Calculated properties

Within r2SCAN, trigonal InGeSbO6 [P312] is found to have an electron effective mass of 0.24 m_e.

Within r²SCAN+rVV10, hexagonal CsCuTe [P63/mmc] is found to have an electron effective mass of 0.45 m_e.

Within r²SCAN+rVV10, monoclinic Ag2TeBr6 [C2/m] is found to have an electron effective mass of 1.06 m_e.

triclinic Pb2HgBr6 [P-1] was studied in r2SCAN, where its electron effective mass equals 1.09 m_e.

Within r2SCAN, orthorhombic BaPbSi2O6 [Cmcm] is found to have an electron effective mass of 0.89 m_e.

Within r2SCAN, NaSr2SbO [Pmma] is found to have an electron effective mass of 0.33 m_e.

Within r2SCAN, orthorhombic InTeI [Pnnm] is found to have an electron effective mass of 0.23 m_e.

monoclinic LaCdI5 [C2/m] was studied in r2SCAN, where its electron effective mass equals 1.18 m_e.

trigonal antimony selenoiodide [P3m1] was studied in r²SCAN+rVV10, where its electron effective mass equals 0.99 m_e.

Within r²SCAN+D4, hexagonal molybdenum sulfide selenide [P-6m2] is found to have an electron effective mass of 0.63 m_e.

trigonal SrMn2P2 [P-3m1] was studied in r²SCAN+rVV10, where its electron effective mass equals 0.88 m_e.

monoclinic AlSi3As [Cc] was studied in r2SCAN, where its electron effective mass equals 0.34 m_e.

Within r²SCAN+D3, BiIBrCl [Pnma] is found to have an electron effective mass of 0.63 m_e.

Within r²SCAN+rVV10, TlSbAs4S2 [Pc] is found to have an electron effective mass of 0.35 m_e.

Within r2SCAN, trigonal CaZnPH [P3m1] is found to have an electron effective mass of 0.48 m_e.

Within r²SCAN+D4, Bi2Cd2S3I4 [P-3m1] is found to have an electron effective mass of 0.26 m_e.